First-principles data

optB88-vdW//rev-vdW-DF2 gives the reaction Ru(EtCp)(dmpd)* → Ru(CH3C(CH)CHC(CH2)CH3)(EtCp)* + H* on Ru(0001) precovered with 5.0 H per nm² (1.59 nm² cell, dmpd: 2,4-dimethylpentadienyl) (remark: the same calculation in rev-vdW-DF2 missed its lab check on clean surfaces' barriers; the search may have missed a lower arrangement of the layer; any barrier to entering the layer is left out) a saddle-point energy with respect to the gaseous reactant of -0.83 eV.

r2SCAN+rVV10//rev-vdW-DF2 gives CH3CCH* on Si-terminated t-MoSi2(112) (remark: the same calculation in rev-vdW-DF2 missed its lab check) a binding energy to the surface (negative if bound) of -2.33 eV and a reaction energy of formation from gaseous CH4 and gaseous H2 of 2.98 eV.

CCSD(T)//ωB97X-D3(BJ) (ωB97X-V for some structures) gives the gas-phase oxidative addition MoCp(CO)(NO) + HCl → MoHCpCl(CO)(NO) (remark: the same calculation in ωB97M-V missed its lab check on transition metals' reaction enthalpies) a heat of reaction ΔH at 298 K of -165.6 kJ mol⁻¹.

ωB97M-V//PBE0-D3(BJ) gives the gas-phase reaction Hf(NEtMe)4 + NH3 → Hf(NH2)(NEtMe)3 + HNEtMe (remark: not checked against measurements; the barrier from the reactants' complex may be much higher) a HTS − ΣH(separated reactants) at 298 K, one step of 8.2 kJ mol⁻¹, a single-step Gibbs energy of the transition state relative to separated reactants at 298 K and 1 bar of 58 kJ mol⁻¹, a single-step Gibbs energy of the transition state relative to separated reactants at 500 K and 1 bar of 91 kJ mol⁻¹ and a single-step Gibbs energy of the transition state relative to separated reactants at 700 K and 1 bar of 122 kJ mol⁻¹.